At the PET-OMAD-S+D3(BJ) (machine-learned potential) level, ordered Sb<sub>2</sub>Se<sub>0.5</sub>STe<sub>1.5</sub> (P1, #1) shows a bulk elastic modulus of 47 GPa.
According to PET-OMAD-S (machine-learned potential), ordered Sc<sub>0.75</sub>Al<sub>0.125</sub>In<sub>0.125</sub>N (P2, #3) has a bulk elastic modulus of 204 GPa.
At the GFN1-xTB (tight binding) level, MoTaW<sub>14</sub> (I-42m, #121) shows a bulk elastic modulus of 275 GPa.
At the PET-OMAD-S (machine-learned potential) level, AlGa<sub>6</sub>P<sub>2</sub>As<sub>5</sub> (R3m, #160) shows a bulk elastic modulus of 68 GPa.